Calculated properties

SrPdAl6 in P4/mmm, #123, (001) surface
functional: r2SCAN
work function: 3.01 eV

KRhCd3 in Imma, #74, (001) surface
functional: r2SCAN
work function: 3.29 eV

TaCu in P4/nmm, #129, (102) surface
functional: r²SCAN+rVV10
work function: 4.69 eV

Ti3InN in Pm-3m, #221, (310) surface
functional: r²SCAN+rVV10
work function: 3.81 eV

LaMgCu2 in P63/mmc, #194, (10-10) surface
functional: r2SCAN
work function: 3.24 eV

Au6Hg5 in P63/mcm, (21-30) surface
functional: r2SCAN
work function: 4.71 eV

W11Al4 in P-1, (10-1) surface
functional: r2SCAN
work function: 4.04 eV

Tb3Cu2Ge4 in C2/m, #12, (40-1) surface
functional: r2SCAN
work function: 3.85 eV

V2C in P-3m1, #164, (01-13) surface
functional: r²SCAN+rVV10
work function: 4.14 eV

Cu2MnTe3 in P21/m, #11, (10-1) surface
functional: r²SCAN+rVV10
work function: 5.01 eV

V3MnIr4 in Cmmm, (111) surface
functional: r2SCAN
work function: 4.56 eV

Hf4RhCu in Cmmm, #65, (100) surface
functional: r²SCAN+rVV10
work function: 4.10 eV